DFT results

formula & case & method & remark & result \\
\hline
an intermediate of the gas-phase ligand exchange Ru(EtCp)(dmpd) + Al(CH3)3 → Ru(EtCp)(CH3) + Al(dmpd)(CH3)2 & singlet, with both the old and the new bonds; dmpd: 2,4-dimethylpentadienyl & PBE0-D3(BJ)//ωB97X-D3(BJ) & not checked against measurements & enthalpy at 298 K relative to the separated reactants -7.3 kJ/mol \\
gaseous CoH(chd) & name: (1,3-cyclohexadiene)hydridocobalt & ωB97X-D3(BJ) & - & zero-point energy 3.558 eV \\
hexagonal SiC (4H, P6₃mc) containing 3.8×10²⁰ N atoms/cm³ in place of 0.781% of the C atoms & periodically repeated neutral dopants, h site coordinated by 4 Si, r2SCAN lattice constants of the pristine host, site symmetry 3m, no SOC & r2SCAN & not checked against measurements; another form is close in energy, and other methods may prefer it & dopant scattering potential for electrons (rms matrix element times cell volume, between states 1.18 Å⁻¹ apart and 0.00 eV from the band edge) 34 eV Å³ \\
non-crystalline HfO$_2$ with 6.7 surface OH groups per square nanometer & reaction [C4H9O3P]H* + Hf(OtBu)4 → [C4H9O3P]Hf(OtBu)3* + tBuOH (Hf(OtBu)4 = tetrakis(tert-butoxo)hafnium) at a full inhibitor layer of butylphosphonic acid (bound by BuPO3H2 + OH* → PC4H10O3* + H2O; 3.3 per nm²), less one molecule per cell,, 1.19 nm² supercell, gas pressure 10 Pa & transition-state theory on rev-vdW-DF2//r²SCAN+rVV10 & not checked against measurements; crowded by its periodic images; one patch of a glass that a learned potential made; other bonds change too; with estimated vibrations & log10 of the net rate per site in s⁻¹, ignoring competing reactions (150 °C) -4.9; log10 of the net rate per site in s⁻¹, ignoring competing reactions (250 °C) -5.2; log10 of the net rate per site in s⁻¹, ignoring competing reactions (350 °C) -5.3 \\